crystal, symmetry, case, method, remark, result
InBN2, R3m, -, QSGW, -, computed band gap 2.48 eV
ScTi2FeO6, "R3, No. 146", -, DFT-PBEsol, -, volume 10.5 Å³ per atom
C5H4P2O3Se2, "P-1, No. 2", -, rVV10, doubtful: the cell isn't fully relaxed, energy of formation -0.15 eV per atom
Hf3Ru4Zn, "R-3m, No. 166", biaxially strained by +3% in the (0001) plane, r2SCAN+D3(BJ)-ATM, -, volume 16.4 Å³ per atom
FeCoPb, "P6_3/mmc, No. 194", -, rev-vdW-DF2+SOC, -, "density of states within about 0.2 eV of the Fermi level 1.243 states/eV per atom; largest spin moment on one atom 2.700 μB; largest orbital moment on one atom, in size 0.110 μB"
BaBi2HfO6, "R3, No. 146", -, hybrid DFT (HSE06), -, computed band gap 4.09 eV
Ti3Co2Cu3, P-62m, -, DFT (r2SCAN), -, computed band gap 0.00 eV
FeCo7, Pmmm, -, DFT (r2SCAN), -, volume 10.9 Å³ per atom
Cd5Hg3Se6Te2, "R3m, No. 160", "ε_[1-100] = -0.75%, uniaxial", Stillinger-Weber (force field), -, "energy relative to the unstrained cell 0.312 meV/atom; uniaxial stress, positive in tension -0.437 GPa"
AuAg2Sn3, "P6_3/mmc, No. 194", -, DFT (r2SCAN), -, density 9.216 g/cm³; mean distance to the nearest neighbour 2.823 Å; lattice constant a 4.366 Å; lattice constant c 16.78 Å; mean distance from the Ag site to its 8 nearest neighbours 2.872 Å
MgCdBe2Te4, "P3m1, No. 156", -, DFT-PBEsol, -, hole mass (harmonic mean over directions) 0.324 m_e
TaRuCoGa, "F-43m, No. 216", biaxially strained by -2% in the (111) plane, DFT (LDA), -, volume 13.0 Å³ per atom
CsCl-type CoGa, -, biaxially strained by +1.5% in the (111) plane, PET-OMat-S (machine-learned potential), -, "energy relative to the unstrained cell 5.483 meV/atom; mean in-plane stress, positive in tension 4.780 GPa"
TiPtSn, P63/mmc, on the lattice of TiPtAl, DFT (r2SCAN), -, mean distance to the nearest neighbour 2.603 Å; mean distance from the Sn site to its 11 nearest neighbours 2.762 Å
Fe4Co4SiGe3, "P-1, No. 2", -, DFT-PBEsol, -, density of states within about 0.4 eV of the Fermi level 1.035 states/eV per atom; spin polarisation near the Fermi level -42.86 %; largest spin moment on one atom 2.186 μB; energy relative to the Pm order -1.888 meV/atom
Mn2AgSnSe4, I-42m, -, DFT (r2SCAN), -, largest spin moment on one atom 4.291 μB